First-principles data

Crystal; System; Functional; Remark; Shortest bond length Ru-Al [Å]; Longest bond length Ru-Al [Å]; Shortest bond length Ru-Ru [Å]; Longest bond length Ru-Ru [Å]; Bond length Ru-Cl (to the adsorbate) [Å]
bare RuAl(110); "surface Ru atom (bonded to 6 Al and 4 Ru, and to Cl of the adsorbate; 0.1 Å above the adsorbate-free surface's top heavy atom; one of 2 alike) beside reacted AlMeCl2 (split into CH3AlCl (on Ru) and Cl (on Al and Ru)), coverage 1.00 per nm²"; r2SCAN+rVV10; other products may be lower; 2.52; 2.68; 2.91; 3.04; 2.50